Calculated properties

Within HSE06, the (110) surface of Ti2Ni3Si4 [Cmce] (7.0 Å film) is found to have a DOS near E$_{F}$ (about ±0.2 eV) of 0.299 states/eV per atom. Within AM05, Ni7AgB4 [Immm] (close pair) is found to have a DOS near E$_{F}$ (about ±0.4 eV) of 0.588 states/eV per atom. Within r2SCAN+rVV10, the IrCo (11$\bar{2}$0) surface [P$\bar{6}$m2, no. 187] (6.6 Å thin film) is found to have a total magnetic moment per atom of 1.37 Bohr magnetons per atom. A neutral Au vacancy (VAu) (site 2 of 2) in KAuCl4 [#14] (cell size N_atoms = 24) was studied in r²SCAN, where its total spin moment m$_{s}$ of the cell equals 1.003 Bohr magnetons and its largest on-site spin moment equals 0.394 Bohr magnetons.